Compound & Space group & System & Method & Remark & Result & lab value \\
\hline
SnZnS2 & Pm & - & LDA & - & calculated minimum direct energy gap 0.446 eV & - \\
Mg2Hg4S3Te3 & P3m1 & - & PET-MAD-S 1.6 (machine-learned potential) & - & single-crystal elastic constant C44 11.89 GPa & - \\
Hf2ZrTiO8 & I-4 & (100) plane strained biaxially by +1.2% & PBEsol & - & unit-cell edge length c 10.48 angstrom; crystal density 7.871 g/cm^3; mean nearest-neighbour distance 1.968 angstrom; shortest Ti nearest-neighbour distance 1.828 angstrom; longest center-to-vertex distance in the Ti coordination polyhedron 1.893 angstrom; out-of-plane strain ε⊥ for the (100) orientation -0.903 % & - \\
CoSi2 & P6/mmm & - & PBE & - & enthalpy of formation 0.32 eV per atom & CoSi2 (Fm-3m): formation enthalpy -0.356 eV/atom (298 K) \\
BaSnHf2O6 & Pmm2 & - & PBE & - & me* 0.97 m₀ & - \\
TiSi4C5 & I-4m2 & - & vdW-DF-C09 & - & enthalpy of formation -0.17 eV per atom & - \\
ScNbC2 & P4/mmm & - & PBEsol & - & V/N 11.4 A^3/atom & - \\
face-centered cubic Pt & - & - & WC & - & mean density of states in a window of roughly ±0.2 eV centred on EF 1.790 states/eV per atom; average band velocity magnitude at EF 4.306 10⁵ m/s & - \\
Sn2SSe3 & P-3m1 & ordering with P-3m1 symmetry, 25% of pairs unlike & HSE06@PBE & - & calculated E_gap 1.04 eV & - \\
Ta2NbMoC4 & C2/m & - & MACE-MPA-0 (machine-learned potential) & without LO-TO splitting & highest Γ-point phonon frequency 650 1/cm & - \\
B2 NiMn & Pm-3m & - & PBEsol & - & net magnetization 2.15 μB/atom & - \\
ScAl7N8 & Cm & +1.5% [100]/[001] shear strain & PBEsol & doubtful & directionally averaged hole effective mass (harmonic mean) 0.785 m₀ & - \\
CoAgNi & P3m1 & - & PBEsol & doubtful & net magnetization 0.00 μB/atom & - \\
TiNbRu2 & Pmma & - & PBE & - & calculated E_gap 0.00 eV & - \\
zinc blende SnGe & - & - & LDA & - & G_VRH 32.83 GPa; aggregate Young's modulus Y (VRH) 82.17 GPa; single-crystal elastic constant C11 86.47 GPa; single-crystal elastic constant C12 39.47 GPa; single-crystal elastic constant C44 41.07 GPa & - \\
Sc2InAl3Cd3O12 & Cm & - & LAK & - & me* 0.44 m₀ & - \\
AlB2-type BaGa2 & - & - & PBEsol & - & mean density of states in a window of roughly ±0.2 eV centred on EF 0.685 states/eV per atom; average band velocity magnitude at EF 3.220 10⁵ m/s; G_VRH 27.53 GPa; aggregate Young's modulus Y (VRH) 67.63 GPa; Poisson's ratio (Hill) 0.228; isotropic aggregate VP 3.775 km/s & - \\
SrZrO3 & Imma & - & rev-vdW-DF2 & doubtful & directionally averaged hole effective mass (harmonic mean) 2.228 m₀ & - \\
R8 Si & R-3 & - & GFN1-xTB (tight binding) & - & S-wave velocity of the polycrystalline material 4.325 km/s; θD from the mean sound velocity 527.5 K & Si (Fd-3m): transverse speed of sound 5.34 km/s; Si (diamond, Fd-3m): Debye temperature 647 K (0 K) \\
Li2VCrO4 & C2/m & +3% uniaxial deformation along [001], cell otherwise fixed & PBE & - & maximum local spin moment 2.650 μ_B; elastic strain energy 5.277 meV/atom; uniaxial stress (+ tensile, − compressive) 6.801 GPa & - \\
BaCaTi2O6 & Fm-3m & -1.5% biaxial strain in the (111) plane & r²SCAN+SOC & doubtful: the result may have an error that comes from the set-up or the analysis & directionally averaged hole effective mass (harmonic mean) 1.168 m₀ & - \\
FePtPd2Ni4 & P4mm & - & r²SCAN & - & mean density of states in a window of roughly ±0.2 eV centred on EF 0.938 states/eV per atom; spin polarization near EF -67.72 %; maximum local spin moment 3.261 μ_B & - \\
B2 RhAl & Pm-3m & - & PBE & doubtful & mean density of states in a window of roughly ±0.2 eV centred on EF 0.257 states/eV per atom & - \\
ZrTi2O6 & C2 & -1.5% biaxial strain in the (100) plane & rigid-ion Morse (force field) & doubtful & elastic strain energy 0.393 meV/atom; ⟨σ∥⟩ (tension positive) -0.115 GPa & - \\